{"formula": "Ta2CrB2", "sg": "P4/mbm", "case": "(100) surface, no spin", "xc": "r2SCAN meta-GGA", "γ_surf [J/m²]": 3.99}